Crystal & Symmetry & Method & Result \\
\hline
Y$_{8}$Sb$_{3}$Te$_{4}$S & No. 166 & r2SCAN+rVV10 & imaginary part of the interband dielectric function at 3 eV 7.2; imaginary part of the interband dielectric function at 5 eV 8.9 \\
cobalt copper antimonide (CoCuSb) & No. 129 & DFT-r2SCAN & imaginary part of the interband dielectric function at 3 eV 14; imaginary part of the interband dielectric function at 5 eV 11 \\
mercury tin iodide (Hg$_{2}$SnI$_{2}$) & No. 65 & r2SCAN+rVV10 & imaginary part of the interband dielectric function at 0.5 eV 68; imaginary part of the interband dielectric function at 0.75 eV 9.2; imaginary part of the interband dielectric function at 1 eV 2.5; imaginary part of the interband dielectric function at 1.25 eV 0.94; imaginary part of the interband dielectric function at 1.5 eV 0.59; imaginary part of the interband dielectric function at 2 eV 3.5 \\
SrCaAg10 & Pmmm & DFT-r2SCAN & imaginary part of the interband dielectric function at 3 eV 1.5; imaginary part of the interband dielectric function at 5 eV 3.8 \\
intermetallic TaFe$_{2}$Ni & No. 123 & DFT-r2SCAN & imaginary part of the interband dielectric function at 3 eV 26; imaginary part of the interband dielectric function at 5 eV 11 \\
intermetallic LaFe$_{3}$Al$_{2}$ & No. 191 & DFT-r2SCAN & imaginary part of the interband dielectric function at 0.5 eV 52; imaginary part of the interband dielectric function at 0.75 eV 37; imaginary part of the interband dielectric function at 1 eV 31; imaginary part of the interband dielectric function at 1.25 eV 28; imaginary part of the interband dielectric function at 1.5 eV 28; imaginary part of the interband dielectric function at 2 eV 24 \\
strontium silver antimonide (Sr$_{2}$AgSb$_{2}$) & No. 12 & r2SCAN+rVV10 & imaginary part of the interband dielectric function at 0.5 eV 0.42; imaginary part of the interband dielectric function at 0.75 eV 0.80; imaginary part of the interband dielectric function at 1 eV 2.1; imaginary part of the interband dielectric function at 1.25 eV 6.5; imaginary part of the interband dielectric function at 1.5 eV 6.5; imaginary part of the interband dielectric function at 2 eV 15 \\
intermetallic Ca$_{2}$PtAu$_{3}$Sn$_{4}$ & No. 115 & DFT-r2SCAN & imaginary part of the interband dielectric function at 0.5 eV 63; imaginary part of the interband dielectric function at 0.75 eV 35; imaginary part of the interband dielectric function at 1 eV 25; imaginary part of the interband dielectric function at 1.25 eV 22; imaginary part of the interband dielectric function at 1.5 eV 12; imaginary part of the interband dielectric function at 2 eV 12 \\
RuRhPt & I4mm & DFT-r2SCAN & imaginary part of the interband dielectric function at 0.5 eV 181; imaginary part of the interband dielectric function at 0.75 eV 131; imaginary part of the interband dielectric function at 1 eV 94; imaginary part of the interband dielectric function at 1.25 eV 75; imaginary part of the interband dielectric function at 1.5 eV 54; imaginary part of the interband dielectric function at 2 eV 34 \\
Heusler TmAg2In & - & DFT-r2SCAN & imaginary part of the interband dielectric function at 0.5 eV 18; imaginary part of the interband dielectric function at 0.75 eV 11; imaginary part of the interband dielectric function at 1 eV 18; imaginary part of the interband dielectric function at 1.25 eV 25; imaginary part of the interband dielectric function at 1.5 eV 22; imaginary part of the interband dielectric function at 2 eV 24 \\
ordered TaW$_{0.2}$Mo$_{0.8}$ & No. 123 & DFT-r2SCAN & imaginary part of the interband dielectric function at 3 eV 19; imaginary part of the interband dielectric function at 5 eV 19 \\
intermetallic In$_{5}$Bi & No. 12 & DFT-r2SCAN & imaginary part of the interband dielectric function at 3 eV 7.0; imaginary part of the interband dielectric function at 5 eV 1.7 \\
Ni2NbGa & P63/mmc & DFT-r2SCAN & imaginary part of the interband dielectric function at 3 eV 25; imaginary part of the interband dielectric function at 5 eV 8.8 \\
intermetallic Hf$_{5}$MnZn$_{4}$ & No. 123 & DFT-r2SCAN & imaginary part of the interband dielectric function at 3 eV 18; imaginary part of the interband dielectric function at 5 eV 9.1 \\
calcium palladium silicide (Ca$_{3}$Pd$_{20}$Si$_{6}$) & No. 225 & DFT-r2SCAN & imaginary part of the interband dielectric function at 3 eV 10; imaginary part of the interband dielectric function at 5 eV 5.8 \\
LaSbS & P4/nmm & r2SCAN+rVV10 & imaginary part of the interband dielectric function at 0.5 eV 0.46; imaginary part of the interband dielectric function at 0.75 eV 1.0; imaginary part of the interband dielectric function at 1 eV 7.6; imaginary part of the interband dielectric function at 1.25 eV 13; imaginary part of the interband dielectric function at 1.5 eV 6.5; imaginary part of the interband dielectric function at 2 eV 4.6 \\